First-principles data

Compound, Space group, System, Functional, Remark, Result
HfSiO4, F-43m, -, DFT (PBEsol), doubtful, directional harmonic mean hole mass ⟨1/mh*⟩⁻¹ 1.926 m_0
gallium aluminum antimonide Ga2AlSb3, P3m1, +1% biaxial strain in the (10-10) plane, PET-MAD-S 1.6 (machine-learned potential), without LO-TO splitting, top zone-centre optical mode 323 cm^-1
Hf2ZrSe3Te3, Cm, +1% uniaxial strain along [010], PBE+D3(BJ), -, cell parameter a 19.75 Å; lattice constant b 3.835 Å; lattice parameter c 6.390 Å; density ρ 7.330 g/cm^3; average nearest-neighbor distance 2.734 Å; minimum first-shell distance around Hf 2.658 Å
vanadium ruthenium oxide VRuO4, Cmmm, -1.2% uniaxial strain along [001], DFT (r2SCAN), -, Fermi-level density of states 0.544 states/eV per atom